LDA on r2SCAN+rVV10 geometries gives a free-standing (111) film of 6 cation layers cut from monoclinic (P21/c) HfO2 (bare, doped with 2 Y for Hf and 1 O vacancy per 49 Å² cell, dopants in the second cation layer) (remark: the same calculation in r2SCAN+rVV10 missed its lab check) a ΔE<sub>seg</sub> of Y from the middle of the slab (favorable if < 0) of -0.566 eV per Y.